Simulation summary

Calculations on ErAl2 (erbium dialuminide) (No. 191) with PET-OMat-S (machine-learned potential) yield a K0 of 78 GPa.

Calculations on Hg4S2SeTe (No. 160) with GGA-PBEsol yield a K0 of 51 GPa.